DFT results

FeN (I4/mmm, no. 139) was studied in r2SCAN, where its density of states within about 0.4 eV of the Fermi energy equals 0.769 states/eV per atom, its G_VRH equals 72.55 GPa, its E_VRH equals 193.7 GPa, its largest local spin magnetic moment μ_spin equals 3.240 μ_B, its νH equals 0.335 and its polycrystalline longitudinal elastic wave velocity vl equals 6.699 km s⁻¹.
NbMoW₂Ru₄Co₈ (I4mm, no. 107) (P = 2.5 GPa) was studied in r2SCAN, where its density of states within about 0.4 eV of the Fermi energy equals 0.775 states/eV per atom.
Within optB88-vdW, La₆As₂SbBi₃ (C2/m, no. 12) ((010)-plane biaxial strain: +2%) is found to have a density of states within about 0.4 eV of the Fermi energy of 0.227 states/eV per atom.
C₁₀Br₂₂ (P1̄, no. 2) ((100)-plane biaxial strain: -0.8%) was studied in HSE06+D3(BJ), where its density of states within about 0.4 eV of the Fermi energy equals 0.156 states/eV per atom, its E(ε) − E(0) equals 0.240 meV atom⁻¹ and its average in-plane stress (tensile positive) equals -0.163 GPa.
Within OFR2, RhIn3 (P42/mnm) (at 4 GPa) is found to have a density of states within about 0.4 eV of the Fermi energy of 0.294 states/eV per atom.
Within TPSS, CoPt₄Ni₃Si₄ (Pm, no. 6) is found to have a density of states within about 0.4 eV of the Fermi energy of 0.305 states/eV per atom.
Within TM, PtPd₂Ga (Fmmm, no. 69) is found to have a density of states within about 0.4 eV of the Fermi energy of 0.592 states/eV per atom.
TiCr2Ag9 (P4/mmm) was studied in PBEsol, where its density of states within about 0.4 eV of the Fermi energy equals 0.597 states/eV per atom, its spin polarization near the Fermi level equals 17.73 % and its largest local spin magnetic moment μ_spin equals 3.965 μ_B.
Within r2SCAN+rVV10, TaNbVWTe₈ (Cm, no. 8) ((100)-plane biaxial strain: +4.5%) is found to have a density of states within about 0.4 eV of the Fermi energy of 0.479 states/eV per atom, a spin polarization near the Fermi level of 1.92 %, a largest local spin magnetic moment μ_spin of 1.881 μ_B, an E(ε) − E(0) of 36.19 meV atom⁻¹ and an average in-plane stress (tensile positive) of 4.607 GPa.
Ge₂AsP (Amm2, no. 38) was studied in BEEF-vdW, where its density of states within about 0.4 eV of the Fermi energy equals 0.238 states/eV per atom.
Within vdW-DF-cx, CaMgCu₄O₆ (Pmm2, no. 25) is found to have a density of states within about 0.4 eV of the Fermi energy of 0.328 states/eV per atom.
NTe (P-6m2) was studied in HSE06, where its density of states within about 0.4 eV of the Fermi energy equals 0.410 states/eV per atom.
Ti₂Ta₂Ru₂Co₃Ni₃ (R3m, no. 160) was studied in HSE12s, where its density of states within about 0.4 eV of the Fermi energy equals 0.745 states/eV per atom.
Mn₃ZnC₂ (P6₃/mmc, no. 194) (↑↓↑↓ spin stacking of (112̄0) planes) was studied in PBEsol, where its density of states within about 0.4 eV of the Fermi energy equals 0.770 states/eV per atom, its largest local spin magnetic moment μ_spin equals 1.744 μ_B and its energy relative to the FM-initialized state equals 102.5 meV per Mn atom.
Within PBEsol, Ti₄Co₂AgIn₄ (P2/m, no. 10) ((001)-plane biaxial strain: -1.2%) (remark: doubtful: the average over energy may be far from the value at the Fermi level itself, and can even change the other way) is found to have a density of states within about 0.4 eV of the Fermi energy of 0.725 states/eV per atom.
Y₅Si₂O₁₂ (C2/m, no. 12) (fixed Y₅Ge₂O₁₂ cell) was studied in BEEF-vdW, where its density of states within about 0.4 eV of the Fermi energy equals 0.608 states/eV per atom.